KLa2Se4Tl (space group P2/m); r2SCAN+rVV10; compression modulus: 39 GPa